Simulation summary

## ordered In0.5Al0.5N (R3m), +3% biaxial strain in the (10-10) plane, other dimensions held
DFT (PBEsol) results
calculated smallest valence-to-conduction band gap at the same k-point: 0.483 eV
experimental value: In0.5Al0.5N (alloy, wurtzite, P63mc): optical gap 2.56 eV (film, sputtered on sapphire, degenerate n-type 10^20-10^21 cm-3, Burstein-Moss shifted)

## MgCdSe2 (Pmn21)
DFT (PBEsol) results
cell volume per atom: 25.0 Å^3/atom

## ordered Cs0.5Rb0.5AsF4 (C2)
SevenNet-l3i5+D3(BJ) (machine-learned potential) results
transverse wave speed cT in a polycrystalline solid: 1.240 km s⁻¹
elastic Debye temperature θD: 152.0 K

## Zr-Au-Cu compound ZrAuCu2 (Pmm2)
DFT (r2SCAN) results
E_form: -0.20 eV atom⁻¹

## Hg-Cu compound HgCu (P-6m2)
DFT (PBEsol) results
cell volume per atom: 16.4 Å^3/atom

## nickel aluminum hydride (NiAlH6) (R-3)
PET-OMat-S (machine-learned potential) results
frequency of the lowest Γ-point optical mode (negative values denote imaginary frequencies): 172.7 cm⁻¹

## Cs5H4F (R-3m)
OFR2 results
hole effective mass (harmonic mean over directions): 1.137 m_0

## Sr3Zn3Bi2AsH3 (R3)
r2SCAN+SOC results
CBM effective mass: 0.08 m_0

## ordered MgS0.2Se0.8 (I4/mmm)
DFT (r2SCAN) results
remark: without LO-TO splitting
top zone-centre optical mode: 324 cm⁻¹

## Bi4As2S3 (P-3m1)
DFT-LDA results
E_form: -0.23 eV atom⁻¹

## Tl2SBr3Cl3 (Fmm2)
hybrid DFT (HSE06) results
density: 4.907 g/cm3
average nearest-neighbor distance: 2.643 Å
lattice constant a: 10.11 Å
cell length b: 10.28 Å
cell length c: 10.25 Å
mean nearest-neighbour distance of Cl: 2.305 Å

## potassium calcium indium chloride (KCa2InCl6) (R3)
DFT-LDA results
E_form: -2.21 eV atom⁻¹

## Sc4Bi2AsTe (Cmmm)
hybrid DFT (HSE06) results
density of states within about 0.4 eV of the Fermi energy: 0.314 states/eV per atom
modulus of rigidity (Hill average): 43.48 GPa
Hill-averaged Young's modulus: 108.6 GPa
highest Gamma-point phonon wavenumber of the calculated cell: 259.7 cm⁻¹
mixing enthalpy with respect to Cmmm Sc4Bi3Te and Cmmm Sc4As3Te: 14.63 meV/atom
ν_VRH: 0.249

## cesium palladium hydride (Cs2PdH2) (I4/mmm)
DFT-LDA results
frequency of the lowest Γ-point optical mode (negative values denote imaginary frequencies): 28.36 cm⁻¹

## hafnium titanium nitride (Hf2TiN2) (R-3m), on the lattice of Hf2ZrN2
DFT (PBEsol) results
room-temperature resistivity: 97.9 micro-ohm cm

## ScVO4 (Cmcm)
DFT-LDA results
remark: doubtful
hole effective mass (harmonic mean over directions): 1.879 m_0